Simulation summary

Within HSE06 on r2SCAN geometries, an In atom (with a share of the trapped electrons; neighbours O at 2.10, 2.31 and 2.43 Å; nearest metal Zn at 2.64 Å; 2.85 Å from the defect) at interstitial H (charge -1; as a hydroxyl; nearest metals Ga at 2.3 Å, Ga at 2.5 Å, Zn at 2.8 Å, In at 2.9 Å and In at 3.0 Å) in amorphous InGaZnO4 (remark: such values missed their lab check, which had only other elements; a learned potential made the glass; it may ionize in a larger cell; metals trap two of the electrons, and in HSE06 such forms are almost never as stable as charge +1; includes a lasting rearrangement of the glass) is found to have a quadrupole coupling C_Q of ¹¹⁵In of -449 MHz and a field-gradient asymmetry η of 0.52.